First-principles data

Crystal  Space group  Case  Theory  Remark  Result
stage-1 LiC₆  -  (10-10) slab, slab thickness = 3.7 Å  WC  doubtful: it includes the strain energy of another functional's geometry  surface energy 4.1 J/m2
LaPd2O4  I41/a  -  HISS  -  density of states within about 0.4 eV of the Fermi level 0.168 states/eV per atom
GaPO₂S₂  P1  As_{P} center, 1 out of 6  LDA  doubtful: it includes the strain energy of another functional's geometry  substitution energy 2.5 eV
Ta₃CrC₄  P4/mmm  vanadium substituting for chromium, 1 out of 4  r2SCAN  doubtful: it includes the strain energy of another functional's geometry  substitution energy -1.0 eV
ZrPdSn  P6₃/mmc  (11-20) slab, slab thickness = 9.3 Å  PBEsol  -  work function 4.5 eV
SrMg₂Bi₂  C2/m  (110) slab, slab thickness = 9.0 Å  PBEsol  -  calculated smallest direct gap 0.765 eV
Fe₃Al₂Si₃  P-1  Sn_{Al} center (15-fold site), 1 out of 8  LDA  -  net spin moment of the cell 0.940 μB; largest spin moment on one atom 0.247 μB
CrTi₂ZrN₄  R3m  O_{N} center (next to 3 Cr and 3 Ti), 1 out of 16  HSE06  doubtful: it includes the strain energy of another functional's geometry  substitution energy -1.4 eV